PBEsol gives the band of the C-H stretch of CH3 bonded to N (2 modes per cell) at the reacting site after the step O-HfCl3* + Me2NNH2 → O-HfCl2(NHNMe2)* + HCl (earlier: HfCl4 binds at O-H and loses Cl as HCl) on α-cristobalite SiO2(101) surface with 4.9 single silanol groups per nm² (cell covering 1.6 square nanometres) (remark: the product may have lower forms) an average length of the stretching bonds of 1.103 Å.